Simulation summary

At the r2SCAN level, N bound to the Ta vacancy in Ta2C (P-3m1, #164) (N with 5 Ta and 1 C neighbors, host C shifted to off-lattice positions) shows a d_min(N-Ta) of 2.08 Å, a d_min(N-C) of 2.62 Å, an off-center displacement of N from the vacancy at the nearest ideal C site of 0.22 Å and an off-centre distance of N from the nearest Ta vacancy site of 2.4 Å.